DFT results

KGaSSe (P3m1) / PBE+D3(BJ) / formation energy: -0.2 eV per atom
Ta4NbC5 (R-3m) / PBE / formation energy: -0.6 eV per atom